DFT results

Q: What does B2GP-PLYP-D3(BJ)//ωB97X-D3(BJ) give for the gas-phase dissociative ionization e⁻ + MnMe2 → MnMe + CH3⁺ + 2 e⁻ (remark: not checked against measurements; a ground state's spin is unsure)?
A: The reaction threshold energy from thermochemistry at 0 K is 12.47 eV.